Simulation summary

With DFT (r2SCAN), we obtain for the (20-1) face of Au2SnS2 [#14] a surface energy γ of 0.17 J/m^2.

With r2SCAN+rVV10, we obtain for the (121) face of Sr4BiSbTe [#24] (remark: perhaps lowered by a distortion) a surface energy γ of 0.71 J/m^2.

Calculations on the (11-20) face of ScInO3 [#161] with DFT (r2SCAN) yield a surface energy γ of 1.56 J/m^2.

With DFT (r2SCAN), we obtain for the (10-10) surface of MgSi12C12 [P3m1] (remark: may be polar) a surface energy γ of 3.29 J/m^2.